Computed values

crystal, space group, functional, mean distance from K to its 7 nearest neighbours [Å], mean distance from Rb to its 7 nearest neighbours [Å]
CsRb2KAu2Bi2, Pm, r²SCAN, 3.714, 3.793